* MgHfB4 (P6/mmm), 1:1 superlattice: HSE12s computed bandgap energy 0.00 eV
* CsNa2TaS4 (I-42m): PET-MAD-S 1.6 (machine-learned potential) cell volume per atom 29.6 Å^3/atom